Computed values

F-43m CuBr(110) covered by Im-3m Ta(110) was studied in r2SCAN+rVV10, where its shortest interfacial contact distance equals 2.60 Å and its interfacial dipole equals 0.0823 eV.

P21/c NdCuS2(001) covered by Fm-3m PbS(111) was studied in r2SCAN+rVV10, where its interface separation energy equals 0.499 J m⁻², its shortest interfacial contact distance equals 2.76 Å and its interfacial dipole equals -0.606 eV.

I4/mmm Rb2HgO2(101) covered by P4/nmm SrTiN2(001) was studied in r2SCAN+rVV10, where its interface separation energy equals 0.493 J m⁻², its shortest interfacial contact distance equals 2.55 Å and its interfacial dipole equals 1.84 eV.

P63/mmc Ru(0001) covered by Fm-3m Co2MnGe(111) was studied in r2SCAN+rVV10, where its interface separation energy equals 4.86 J m⁻², its shortest interfacial contact distance equals 2.46 Å and its contact potential difference Φ(Co2MnGe) − Φ(Ru) equals -0.927 eV.

Within r2SCAN+rVV10, Pnma NiSi(111) on P63/mmc TaS2(0001) is found to have an interface separation energy of 1.72 J m⁻², a shortest interfacial contact distance of 2.09 Å and a contact potential difference Φ(NiSi) − Φ(TaS2) of -1.58 eV.

Within r2SCAN+rVV10, In(101) deposited on NaF(001) is found to have an interlayer distance at the interface of 2.95 Å.

Within r2SCAN+rVV10, P63/mmc Mg(0001) covered by C2/m NbAs2(20-1) is found to have an interface separation energy of 1.97 J m⁻², a shortest interfacial contact distance of 2.57 Å and a contact potential difference Φ(NbAs2) − Φ(Mg) of 1.20 eV.

R-3c NdAlO3(10-11) covered by Fm-3m Al(111) was studied in r2SCAN+rVV10 (remark: this method failed a lab check: work of separation), where its interface separation energy equals 1.10 J m⁻².

Within r2SCAN+rVV10 with HSE06 band edges, the P63/mmc Zr2InN(10-10)/P4/nmm Ba2OTe(001) interface (remark: this method failed a lab check: a barrier's change between two metals on one substrate) is found to have a barrier height ΦBn of -0.00439 eV and a barrier height ΦBp of 2.42 eV.

Within r2SCAN+rVV10, Fm-3m Au(100) covered by Pm-3m PrCd(100) is found to have an interface separation energy of 3.10 J m⁻², a shortest interfacial contact distance of 2.82 Å and a contact potential difference Φ(PrCd) − Φ(Au) of -2.32 eV.

Within r2SCAN+rVV10, I4/mcm Ba3TiS5(001) covered by Pm-3n Nb3Te(100) is found to have a shortest interfacial contact distance of 2.51 Å and an interfacial dipole of 0.431 eV.

C2/m TaAs2(20-1) on Pn-3m SiC2N4(100) was studied in r2SCAN+rVV10 with HSE06 band edges (remark: this method failed a lab check: a barrier's change between two metals on one substrate), where its barrier height ΦBn equals 3.55 eV and its barrier height ΦBp equals 2.01 eV.

Im-3m Nb(110) on Pca21 HfO2(110), fit 3 was studied in r2SCAN+rVV10 with HSE06 band edges (remark: this method failed a lab check: a barrier's change between two metals on one substrate), where its barrier height ΦBn equals 1.73 eV and its barrier height ΦBp equals 4.31 eV.

F-43m ZnS(100) covered by I-42m Ag2ZnSnS4(001) was studied in r2SCAN+rVV10, where its interface separation energy equals 1.24 J m⁻², its shortest interfacial contact distance equals 2.43 Å and its interfacial dipole equals -1.15 eV.

P-4m2 Ga2AsP(001) [zincblende (100)] covered by Pnma IrGe(001) was studied in r2SCAN+rVV10 (remark: this method failed a lab check: work of separation), where its interface separation energy equals 1.90 J m⁻².

Within r2SCAN+rVV10 with HSE06 band edges, R-3m Bi(01-12) on Cmce P(010) (remark: this method failed a lab check: a barrier's change between two metals on one substrate) is found to have a barrier height ΦBn of 0.164 eV and a barrier height ΦBp of 0.229 eV.